First-principles data

The etch step (*Ge)3GeCl + MeOH(g) → (*Ge)3Ge(OCH3) + HCl(g) (MeOH replacing Cl) on (111)-oriented germanium in which every top surface atom carries one Cl atom (1.25 nm² cell) was studied in r²SCAN+rVV10, where its length of the new Ge-O bond in the product equals 1.77 Å.
Within r²SCAN+rVV10, the reaction O-H* + GeMe4 → O-GeMe3* + CH4 (first ligand exchange) on α-cristobalite SiO2(101) at a hydroxyl coverage of 4.9 nm⁻² (one OH per silanol Si) (1.63 nm² cell) is found to have a length of the new Ge-O bond in the product of 1.83 Å.